Computed values

clean Rh(111), surface Rh atom (bonded to 9 Rh, and to Cl of the adsorbate; level with the adsorbate-free surface's top heavy atom; one of 3 alike) beside the adsorbed product of the step MoO2Cl2 → MoO2Cl* + Cl*, adsorption density 1.01 nm⁻² by r2SCAN ΔSCF on r2SCAN+rVV10 geometries (remark: its lab check passed, but had no case like this; the product may have lower forms) -> BE(Rh 3d5/2) relative to the Fermi edge with single-line experimental calibration 306.88 eV, Rh 3d5/2 CLS relative to the substrate component -0.34 eV, initial-state Rh 3d5/2 chemical shift referenced to the substrate signal -0.40 eV, final-state term of ΔE_B(Rh 3d5/2) relative to the substrate peak 0.06 eV